First-principles data

Task: estimate the PET-OMat-S (machine-learned potential) result for Zn<sub>Fe</sub> in cubic LuFe<sub>2</sub> (Fd-3m, cubic) (1-in-16 replacement).
Answer: energy of substitution 0.0 eV

Q: What does PET-OMat-S (machine-learned potential) give for Si<sub>Al</sub> (site 2 of 2) in tetragonal TiNbRu<sub>4</sub>Al<sub>2</sub> (P4/mmm, tetragonal) (1-in-8 replacement)?
A: The energy of substitution is -0.5 eV.